Calculated properties

- Al8 Co4 Mg1 (I4/mmm): r²SCAN L* value 72, CIE 1976 a* coordinate 6, b* -3, C* value in CIELAB color space 7
- Zr3Zn11 (Immm): r²SCAN L* value 75, CIE 1976 a* coordinate 2, b* 6, C* value in CIELAB color space 7
- B1 Ni6 Sr2 (Fm$\bar{3}$m): r²SCAN L* value 75, CIE 1976 a* coordinate -4, b* -3, C* value in CIELAB color space 5
- Cu3 Ni4 Ti2 (P$\bar{3}$m1): r²SCAN L* value 81, CIE 1976 a* coordinate -2, b* 3, C* value in CIELAB color space 4
- La6 P2 S3 Te1 (C2/m): r2SCAN+rVV10 L* value 46, CIE 1976 a* coordinate -10, b* -18, C* value in CIELAB color space 20
- EuAuAs (P63/mmc): r²SCAN L* value 73, CIE 1976 a* coordinate -4, b* -1, C* value in CIELAB color space 4
- Cr1 V1 W6 (Cmmm): r²SCAN L* value 80, CIE 1976 a* coordinate 1, b* 1, C* value in CIELAB color space 2
- Sr2Ni2In (Cmmm): r²SCAN L* value 79, CIE 1976 a* coordinate -1, b* 0.00, C* value in CIELAB color space 1
- Nb1 Ni1 Zn1 (P$\bar{6}$2m): r²SCAN L* value 80, CIE 1976 a* coordinate 1, b* 0.00, C* value in CIELAB color space 1
- LaYSe2 (R3m): r2SCAN+rVV10 L* value 60, CIE 1976 a* coordinate 13, b* 16, C* value in CIELAB color space 21
- B1 Sn1 Ti3 (Pm$\bar{3}$m): r²SCAN L* value 74, CIE 1976 a* coordinate -1, b* -4, C* value in CIELAB color space 4
- Ca2MgIr4Ga3 (P-4m2): r²SCAN L* value 79, CIE 1976 a* coordinate 0.00, b* 0.00, C* value in CIELAB color space 0.00
- Ga2 Mg3 Rh1 (Immm): r²SCAN L* value 78, CIE 1976 a* coordinate 4, b* 4, C* value in CIELAB color space 6
- Ba2 Ca3 Rh2 (C2/m): r²SCAN L* value 77, CIE 1976 a* coordinate 0.00, b* 1, C* value in CIELAB color space 1
- Ba1 Ge2 Pt2 (C2/c): r²SCAN L* value 73, CIE 1976 a* coordinate 1, b* 4, C* value in CIELAB color space 4
- Al3 Au6 Ca1 (P1): r²SCAN L* value 86, CIE 1976 a* coordinate 1, b* 4, C* value in CIELAB color space 4